Simulation summary

Calculations on Ti36Al24N40 in the amorphous state (melt-quenched) with DFT-PBEsol (remark: a learned potential made the glass) yield a typical spacing between each aluminum atom and the closest other aluminum atom of 2.66 Å, a typical distance from Al to its nearest Ti neighbor of 2.71 Å, a typical distance from Al to its nearest N neighbor of 1.93 Å, a typical spacing between each titanium atom and the closest other titanium atom of 2.78 Å, a typical distance from Ti to its nearest N neighbor of 1.98 Å and a typical spacing between each nitrogen atom and the closest other nitrogen atom of 2.71 Å.
Calculations on Ti36Al24O40 in the amorphous state (melt-quenched) with DFT-PBEsol (remark: its elements have begun to separate, so it may depend on the cell's size; not fully relaxed; a learned potential made the glass) yield a typical spacing between each aluminum atom and the closest other aluminum atom of 2.65 Å, a typical distance from Al to its nearest Ti neighbor of 2.71 Å, a typical distance from Al to its nearest O neighbor of 2.57 Å, a typical spacing between each titanium atom and the closest other titanium atom of 2.78 Å, a typical distance from Ti to its nearest O neighbor of 1.97 Å and a typical spacing between each oxygen atom and the closest other oxygen atom of 2.54 Å.